Calculated properties

Calculations on a surface Ru atom (bonded to 9 Ru, and to Cl of the adsorbate; level with the adsorbate-free surface's top heavy atom; one of 9 alike) beside reacted GeCl4 (split into ClGe (on Ru) and 3 × Cl (on Ru)) on bare Ru(0001) (coverage 0.99 per nm²) with r2SCAN ΔSCF on r2SCAN+rVV10 geometries (remark: its lab check passed, but had no case like this; other products may be lower) yield a core-level Ru 3d5/2 binding energy (from the Fermi level, calibrated to one measured line) of 279.75 eV, a core-level Ru 3d5/2 binding-energy shift (relative to the substrate's own line) of -0.25 eV, an initial-state part of the Ru 3d5/2 shift (relative to the substrate's own line) of -0.19 eV and a final-state (screening) part of the Ru 3d5/2 shift (relative to the substrate's own line) of -0.06 eV.